When SiPBr in Pmn2_1, no. 31 is calculated with r2SCAN+rVV10, the mean net atomic charge of Si from Bader analysis is 2.19 e, the mean net atomic charge of P from Bader analysis is -1.52 e and the mean net atomic charge of Br from Bader analysis is -0.67 e.

We ran r2SCAN+U+rVV10 on RbMoH2Cl8 in P-1, no. 2 and found that its mean net atomic charge of Rb from Bader analysis is 0.90 e, its mean net atomic charge of Mo from Bader analysis is 2.18 e, its mean net atomic charge of H from Bader analysis is 0.37 e and its mean net atomic charge of Cl from Bader analysis is -0.48 e.

We ran r2SCAN+rVV10 on K4Sb3 in Cmcm and found that its mean net atomic charge of K from Bader analysis is 0.75 e and its mean net atomic charge of Sb from Bader analysis is -1.00 e.

When Fe2Nb2O7 in C2/m is calculated with r2SCAN+U, the mean net atomic charge of Fe from Bader analysis is 1.53 e, the mean net atomic charge of Nb from Bader analysis is 2.79 e and the mean net atomic charge of O from Bader analysis is -1.23 e.

We ran r²SCAN on the lanthanum magnesium silicide LaMg2Si2 in I4/mmm, no. 139 and found that its mean net atomic charge of La from Bader analysis is 1.39 e, its mean net atomic charge of Mg from Bader analysis is 1.50 e and its mean net atomic charge of Si from Bader analysis is -2.20 e.

When KNa2BS3 in Pmmn, no. 59 is calculated with r2SCAN+rVV10, the mean net atomic charge of K from Bader analysis is 0.85 e, the mean net atomic charge of Na from Bader analysis is 0.85 e, the mean net atomic charge of B from Bader analysis is 1.75 e and the mean net atomic charge of S from Bader analysis is -1.43 e.

We ran r²SCAN on the Ti-W-Mn compound Ti3WMn2 in P4/mmm, no. 123 and found that its mean net atomic charge of Ti from Bader analysis is 1.07 e, its mean net atomic charge of W from Bader analysis is -1.49 e and its mean net atomic charge of Mn from Bader analysis is -0.85 e.

When NaTl2AsF6 in Fm-3m is calculated with r²SCAN, the mean net atomic charge of Na from Bader analysis is 0.90 e, the mean net atomic charge of Tl from Bader analysis is 0.88 e, the mean net atomic charge of As from Bader analysis is 2.02 e and the mean net atomic charge of F from Bader analysis is -0.78 e.

When C17H17ClO4 in P-1, no. 2 is calculated with r2SCAN+rVV10, the mean net atomic charge of C from Bader analysis is 0.21 e, the mean net atomic charge of H from Bader analysis is 0.09 e, the mean net atomic charge of O from Bader analysis is -1.19 e and the mean net atomic charge of Cl from Bader analysis is -0.27 e.

We ran r2SCAN+U+rVV10 on CsRbCo2Cl6 in C2/c and found that its mean net atomic charge of Cs from Bader analysis is 0.89 e, its mean net atomic charge of Rb from Bader analysis is 0.87 e, its mean net atomic charge of Co from Bader analysis is 1.21 e and its mean net atomic charge of Cl from Bader analysis is -0.70 e.

We ran r2SCAN+rVV10 on C36H26Cl2N2O8 in P-1, no. 2 and found that its mean net atomic charge of C from Bader analysis is 0.24 e, its mean net atomic charge of H from Bader analysis is 0.18 e, its mean net atomic charge of O from Bader analysis is -1.25 e, its mean net atomic charge of N from Bader analysis is -1.39 e and its mean net atomic charge of Cl from Bader analysis is -0.26 e.

We ran r²SCAN on Ag7Zn2Ga3 in P2/m and found that its mean net atomic charge of Ag from Bader analysis is -0.13 e, its mean net atomic charge of Zn from Bader analysis is 0.22 e and its mean net atomic charge of Ga from Bader analysis is 0.16 e.

We ran r²SCAN on the Zr-Co-Zn compound Zr3Co2Zn in P4/mmm, no. 123 and found that its mean net atomic charge of Zr from Bader analysis is 1.26 e, its mean net atomic charge of Co from Bader analysis is -1.35 e and its mean net atomic charge of Zn from Bader analysis is -1.10 e.

When the francium magnesium gallium fluoride FrMgGaF6 in Imma, no. 74 is calculated with r²SCAN, the mean net atomic charge of Fr from Bader analysis is 0.96 e, the mean net atomic charge of Mg from Bader analysis is 1.80 e, the mean net atomic charge of Ga from Bader analysis is 2.22 e and the mean net atomic charge of F from Bader analysis is -0.83 e.

We ran r²SCAN on Ca3Au2Zn in Pnma and found that its mean net atomic charge of Ca from Bader analysis is 1.36 e, its mean net atomic charge of Au from Bader analysis is -1.85 e and its mean net atomic charge of Zn from Bader analysis is -0.40 e.

We ran r2SCAN+rVV10 on La5C2Br9 in Pnma and found that its mean net atomic charge of La from Bader analysis is 1.85 e, its mean net atomic charge of C from Bader analysis is -1.34 e and its mean net atomic charge of Br from Bader analysis is -0.73 e.

When the Ag-Zn-Ga compound AgZn4Ga in C2/m, no. 12 is calculated with r²SCAN, the mean net atomic charge of Ag from Bader analysis is -0.37 e, the mean net atomic charge of Zn from Bader analysis is 0.11 e and the mean net atomic charge of Ga from Bader analysis is -0.06 e.

We ran r2SCAN+U on K6NiSi2O8 in P-1, no. 2 and found that its mean net atomic charge of K from Bader analysis is 0.84 e, its mean net atomic charge of Ni from Bader analysis is 0.95 e, its mean net atomic charge of Si from Bader analysis is 3.27 e and its mean net atomic charge of O from Bader analysis is -1.57 e.

We ran r²SCAN on the Sr-Cu-In compound Sr2Cu2In in C2/c, no. 15 and found that its mean net atomic charge of Sr from Bader analysis is 1.27 e, its mean net atomic charge of Cu from Bader analysis is -0.81 e and its mean net atomic charge of In from Bader analysis is -0.92 e.

When LiMn(AsO4)(CO3) in P21 is calculated with r2SCAN+U, the mean net atomic charge of Li from Bader analysis is 0.92 e, the mean net atomic charge of Mn from Bader analysis is 2.05 e, the mean net atomic charge of C from Bader analysis is 2.38 e, the mean net atomic charge of As from Bader analysis is 2.88 e and the mean net atomic charge of O from Bader analysis is -1.18 e.

When CsHgSbCl6 in P312, no. 149 is calculated with r2SCAN+rVV10, the mean net atomic charge of Cs from Bader analysis is 0.90 e, the mean net atomic charge of Hg from Bader analysis is 0.98 e, the mean net atomic charge of Sb from Bader analysis is 1.71 e and the mean net atomic charge of Cl from Bader analysis is -0.60 e.

When C21H12ClN3O in P-1 is calculated with r2SCAN+rVV10, the mean net atomic charge of C from Bader analysis is 0.20 e, the mean net atomic charge of H from Bader analysis is 0.09 e, the mean net atomic charge of O from Bader analysis is -1.19 e, the mean net atomic charge of N from Bader analysis is -1.26 e and the mean net atomic charge of Cl from Bader analysis is -0.27 e.

When the copper zirconium tin sulfide Cu2ZrSn2S5 in C2/m, no. 12 is calculated with r²SCAN, the mean net atomic charge of Cu from Bader analysis is 0.47 e, the mean net atomic charge of Zr from Bader analysis is 2.13 e, the mean net atomic charge of Sn from Bader analysis is 1.16 e and the mean net atomic charge of S from Bader analysis is -1.08 e.

We ran r2SCAN+U on BaZnWF7 in P21/c and found that its mean net atomic charge of Ba from Bader analysis is 1.77 e, its mean net atomic charge of Zn from Bader analysis is 1.51 e, its mean net atomic charge of W from Bader analysis is 2.21 e and its mean net atomic charge of F from Bader analysis is -0.78 e.

We ran r²SCAN on MgPdCm2O6 in P2_1/c, no. 14 and found that its mean net atomic charge of Mg from Bader analysis is 1.75 e, its mean net atomic charge of Pd from Bader analysis is 1.46 e, its ⟨q_Bader⟩(Cm) is 2.13 e and its mean net atomic charge of O from Bader analysis is -1.24 e.

When C6H13Cl2NO2PtS in P-1, no. 2 is calculated with r2SCAN+rVV10, the mean net atomic charge of Cl from Bader analysis is -0.53 e.

When C12H8FeMoN2O4 in P21/m is calculated with r2SCAN+rVV10, the mean net atomic charge of N from Bader analysis is -1.35 e, the mean net atomic charge of H from Bader analysis is 0.09 e, the mean net atomic charge of Fe from Bader analysis is 1.60 e, the mean net atomic charge of Mo from Bader analysis is 2.68 e, the mean net atomic charge of C from Bader analysis is 0.17 e and the mean net atomic charge of O from Bader analysis is -1.07 e.

We ran r²SCAN on the Sc-Hf-Zn compound Sc3HfZn2 in P4/mmm, no. 123 and found that its mean net atomic charge of Sc from Bader analysis is 1.34 e, its mean net atomic charge of Hf from Bader analysis is -1.14 e and its mean net atomic charge of Zn from Bader analysis is -1.43 e.

We ran r²SCAN on the Ba-Sr-Ca-Pd compound BaSrCa2Pd in P4/mmm, no. 123 and found that its mean net atomic charge of Ba from Bader analysis is 0.84 e, its mean net atomic charge of Sr from Bader analysis is -0.04 e, its mean net atomic charge of Ca from Bader analysis is 0.91 e and its mean net atomic charge of Pd from Bader analysis is -2.62 e.

When the potassium lithium strontium hydride KLi2SrH5 in P4/mmm, no. 123 is calculated with r²SCAN, the mean net atomic charge of K from Bader analysis is 0.80 e, the mean net atomic charge of Li from Bader analysis is 0.87 e, the mean net atomic charge of Sr from Bader analysis is 1.49 e and the mean net atomic charge of H from Bader analysis is -0.81 e.

When Mg2Al4Si5O18 in P1, no. 1 is calculated with r²SCAN, the mean net atomic charge of Mg from Bader analysis is 1.78 e, the mean net atomic charge of Al from Bader analysis is 2.58 e, the mean net atomic charge of Si from Bader analysis is 3.35 e and the mean net atomic charge of O from Bader analysis is -1.70 e.

We ran r2SCAN+rVV10 on BeHCl in Cmc2_1, no. 36 and found that its mean net atomic charge of Be from Bader analysis is 1.69 e, its mean net atomic charge of H from Bader analysis is -0.84 e and its mean net atomic charge of Cl from Bader analysis is -0.86 e.